Crystal; Space group; System; Functional; Remark; Result
LaGe3; P6_3/mmc; -; LDA (VWN); doubtful; density of states within about 0.2 eV of the Fermi level 0.377 states/eV per atom
SiTe; C2; uniaxial strain ∥ [100]: +1%; HISS; -; calculated smallest direct gap 1.255 eV
Pt3S3Se2Te; P3m1; -; r2SCAN+D3(BJ); doubtful: it includes the strain energy of another functional's geometry; energy of formation 0.03 eV per atom
CaCoNi2Ga4; R-3m; -; r2SCAN; -; density of states within about 0.2 eV of the Fermi level 0.507 states/eV per atom
BaLi2Ga; R-3m; -; r2SCAN+D3(BJ); doubtful: it includes the strain energy of another functional's geometry; energy of formation -0.21 eV per atom
GdYO4; C2/m; C2/m-ordered, unlike-pair fraction 64%; PBEsol; -; energy of formation -3.07 eV per atom
InB3P4; P3m1; -; GFN1-xTB (tight binding); -; "elastic constant C11 217.1 GPa; elastic constant C12 73.91 GPa; elastic constant C13 5.77 GPa; elastic constant C33 38.54 GPa; elastic constant C44 -2.55 GPa"
TiNb3C3; R3m; -; PET-MAD-S 1.6 (machine-learned potential); -; energy of formation -0.72 eV per atom